Crystal & System & Method & Remark & Infrared band strength per cell for out-of-plane polarisation [km/mol] \\
\hline
otherwise H-passivated (111) surface of Si & band of the twist of SiH2 bonded to two Si (mixed with the rock of SiH3 bonded to Si; one mode per cell) at the reacting site after the step Si2H6(g) → Si2H5* + H* (at two neighbouring top atoms (bare Si and bare Si)), slab model with a cell area of 1.2 nm² & rev-vdW-DF2 & not checked against measurements; the product may have lower forms & 0.8 \\